Calculated properties

interstitial N2 molecule in a-InGaZnO of composition In:Ga:Zn = 1:1:4, Fermi level at the conduction band minimum, against N2 gas | HSE06 (relaxed in HSE06) (remark: a learned potential made the glass; not checked against measurements; without dispersion) | site-to-site standard deviation of the formation energy E_f in the 0 charge state (sites beside voids) 0.30 eV
InAl3P4 (P-43m), Ru on Al's site, an ordered alloy | r²SCAN (remark: the spin is unsure) | number of unpaired electrons in the +1 charge state 0.0 | number of unpaired electrons in the 0 charge state 1 | local magnetic moment on the Ru atom in charge state 0, within its PAW sphere 0.57 μB
clean β-Si3N4(0001) slab, Cl atom (in Cl4Si2; bonded to Si, and to Si of the surface; Cl-Si 2.22 Å, Cl-surface Si 2.33 Å) of reacted Si2Cl6 (split into Cl4Si2 (on N and Si) and 2 × Cl (on Si)), coverage 0.67 per nm² | PBEsol ΔSCF on r2SCAN+rVV10 geometries (remark: not checked against measurements; the surface is metastable, as it has a lower form; other products may be lower) | Cl 2p3/2 binding energy shift relative to Cl bonded to Si in gas-phase Si2Cl6 -0.43 eV
clean α-Al2O3(0001) surface, ligand transfer O* + SO2Cl2 → O-SO2Cl* + Cl*, which hands Cl to a top Al atom (originally bonded to 3 O), 1.37 nm² cell | ωB97M-V//r2SCAN+rVV10 (remark: not checked against measurements; includes a rearrangement of the surface) | reaction energy referenced to the separated reactants -2.79 eV
Al-for-Si substitution at the CSL interface of tetragonal MoSi2(110) and TiN(111) (N-terminated), one solute atom per 0.71 nm², matched at 4:9 surface cells, rotated by 0.1°, TiN strained by 0.9% and 0.6% | r²SCAN (remark: not checked against measurements; an idealized interface, with no sites tried inside the TiN) | E_seg,min (from a substitutional site in bulk MoSi2, negative if bound) -0.68 eV
pristine Si0.5Ge0.5(100) with buckled dimers in a p(2×2) arrangement, Al atom (in C4H10AlO; bonded to O and C, and to Ge of the surface) of reacted AlMe2(OiPr) (split into C4H10AlO (on Ge and Si) and CH3 (on Si)), coverage 0.82 per nm² | r2SCAN on r2SCAN+rVV10 geometries (remark: one random arrangement of the alloy; other products may be lower) | ground-state QTAIM charge of Al 2.14 e | Bader charge on Al in the core-hole state, including the charge of the hole 1.44 e | Bader electrons gained by the adsorbate upon core-hole creation (overestimates the charge transfer) 1.32
otherwise H-covered AlN(0001), reaction H2O(g) + C2H5* → OH* + C2H6(g) (exchange with a surface group; the molecule's H atom bonds to the surface group's C atom, and the rest of the molecule stays on the surface) at a surface Al atom, H on three top atoms in four, a neighbouring Al bears H, 1.00 nm² cell | r2SCAN+rVV10 (remark: the surface rearranged as it relaxed) | saddle-point distance R(H···C) of the bond formed in the reaction 1.34 Å | saddle-point distance R(O···H) of the bond broken in the reaction 1.36 Å | saddle-point distance R(Al···C) of the bond broken in the reaction 2.20 Å | lower limit for the imaginary reaction-coordinate frequency of the activated complex 1109 cm⁻¹
amorphous multicomponent oxide with In, Ga and Zn cations in a mole ratio of 2:1:3, In atom (neighbours O at 2.13, 2.16, 2.19, 2.25 and 2.27 Å; H at 1.92 Å; nearest metal Zn at 3.20 Å; 1.92 Å from the defect) at an O vacancy holding two H (charge +2; as one H on metal and a hydroxyl; the missing O was bonded to 3 In and 1 Zn; nearest metals In at 2.1 Å, In at 2.1 Å, Zn at 2.5 Å, In at 2.6 Å and Zn at 3.2 Å) | LAK on r2SCAN geometries (remark: such values missed their lab check, which had only other elements; a learned potential made the glass) | C_Q(¹¹⁵In) 200 MHz | EFG tensor asymmetry 0.20
a-InGaZnO4 functionalized with OH at 6.9 groups/nm², surface Ga atom (bonded to 3 O, and to N of the adsorbate; 1.2 Å below the adsorbate-free surface's top heavy atom) beside the adsorbed product of the step O-Ti(NMe2)3* + H2O → O-Ti(NMe2)2(OH)* + HNMe2 (earlier: Ti(NMe2)4 binds at O-H and loses NMe2 as HNMe2), coverage 0.86 per nm² | r2SCAN ΔSCF on r2SCAN+rVV10 geometries (remark: its lab check passed, but had no case like this; one small patch, and a learned potential made the glass; the surface is metastable, as it has a lower form; the product may have lower forms) | Ga 2p3/2 binding energy shift relative to the substrate peak 0.27 eV | Ga 2p3/2 XPS shift due to initial-state effects, measured from the substrate's own peak 0.12 eV | relaxation contribution to the Ga 2p3/2 chemical shift with respect to the substrate peak 0.15 eV
bare monoclinic ZrO2(-111), surface Zr atom (bonded to 6 O, and to C of the adsorbate; 0.8 Å below the adsorbate-free surface's top heavy atom) beside intact adsorbed InMe3, coverage 0.75 per nm² | PBEsol ΔSCF on r2SCAN+rVV10 geometries (remark: its lab check passed, but had no case like this; less sure for a transition metal in a compound) | Zr 3d5/2 binding energy shift relative to the substrate peak 0.02 eV
4H-SiC, substitutional Zn impurity at the Si site, on the hexagonal site of Si, net spin 1 μB at charge -1 and 0 μB at charge -2 | DD-r2SCAN | configuration-coordinate difference ΔQ between the q = -1 and q = -2 equilibrium geometries 1.04 amu^½ Å | max. atomic displacement, -1/-2 0.10 Å
amorphous multicomponent oxide with In, Ga and Zn cations in a mole ratio of 1:4:1, O atom (bonded to 1 In, 1 Ga and 1 Zn; 2.89 Å from the defect) at an O vacancy (charge 0; the missing O was bonded to 1 In, 1 Ga and 2 Zn; nearest metals Zn at 1.7 Å, In at 1.7 Å, Zn at 1.8 Å, Ga at 2.4 Å and Ga at 3.6 Å) | r²SCAN (remark: not checked against measurements; a learned potential made the glass; with the core hole its sign may differ) | initial-state contribution to the O 1s binding energy shift from the average over O atoms in the defect-free film 0.10 eV | initial-state O 1s core-level binding energy shift relative to the same atom in the defect-free structure 0.07 eV